Calculated properties

According to r²SCAN+rVV10, the etch step *Hf + *OH + HF(g) + H2O(g) → *Hf-F + H2O(g) + H2O(g) (HF turning OH into H2O, with H2O as the proton's relay) on hydroxylated m-HfO2(001) (7.6 bridging OH nm⁻²) (A = 1.06 nm² per surface cell) (remark: not checked against measurements; a better way to the gas may need less) has a total desorption energy of both gaseous products of 1.98 eV.

According to RPBE//r²SCAN+rVV10, the etch step (*O)3Si(OH) + HF(g) + MeOH(g) → (*O)3SiF + CH3OH(g) + H2O(g) (HF replacing OH, with MeOH as the proton's relay) on amorphous SiO2 with 4.1 OH per nm² (at a site where one Si atom starts bonded to O at 1.59, O at 1.61, O at 1.64, O at 1.65 Å, 1.45 nm² cell) (remark: not checked against measurements; a better way to the gas may need less; one patch of a glass that a learned potential made; one site of one small amorphous model; the surface is metastable, as it has a lower form) has a total desorption energy of both gaseous products of 0.07 eV.